According to PBEsol, Al2 Co1 Fe1 Ir2 Zr2 (No. 115) has a net magnetization of 0.10 Bohr magnetons per atom.
At the PBEsol+SOC level, Fe1 Ni2 Ti1 (No. 139) shows a net magnetization of 0.57 Bohr magnetons per atom.
At the r2SCAN+rVV10 level, Cl6 Cr1 In1 Sn1 (No. 143) (sheared by +4.5% between the [1-100] and [11-20] axes) shows a net magnetization of 0.33 Bohr magnetons per atom.
According to HISS, Br1 Dy1 I1 (No. 11) (in the LaIBr lattice) has a net magnetization of 1.33 Bohr magnetons per atom.
At the PBEsol level, EuNiSnGe2 (I4mm) (on the lattice of CaNiSnGe2) shows a net magnetization of 1.36 Bohr magnetons per atom.
At the rev-vdW-DF2 level, beta-O (at 1 GPa) shows a net magnetization of 1.00 Bohr magnetons per atom.
According to LDA, Br4 Li1 V1 (No. 10) (spiral order, spins rotating in 120° steps) has a net magnetization of 0.00 Bohr magnetons per atom.
At the PBEsol level, FeRh3Al2 (P4/mmm) (-2.4% biaxial strain in the (001) plane, other dimensions held) shows a net magnetization of 0.66 Bohr magnetons per atom.